Ta₂Nb₃As₅ [No. 12]; LDA (remark: doubtful: it includes the strain energy of another functional's geometry); ΔEf -0.24 eV per atom
In₂Al₄NSb₅ [No. 156], pressure: 1.5 GPa; PBEsol; mean atomic volume 26.9 Å3/atom
Li2TaNbSe6 [R3]; PBE; calculated minimum direct energy gap 0.839 eV
RuCo3Si8 [C2/m], at 4.5 GPa; PBEsol; mean atomic volume 12.9 Å3/atom